Simulation summary

Within LDA, Mn2FeHf3Sb6 [P-31m] (remark: doubtful: it includes the strain energy of another functional's geometry) is found to have a ΔH_mix relative to MnHfSb₂ (P3̄m1) and FeHfSb₂ (P3̄m1) of 60.69 meV atom⁻¹.